Computed values

Q: What does GGA-PBEsol give for iridium silver nitride (IrAg3N) [Pm-3m, no. 221]?
A: The mass density is 12.19 g/cm³, the average nearest-neighbor distance is 2.254 angstrom, the a is 4.164 angstrom and the average nearest-neighbor distance at the 2-coordinate Ag site is 2.082 angstrom.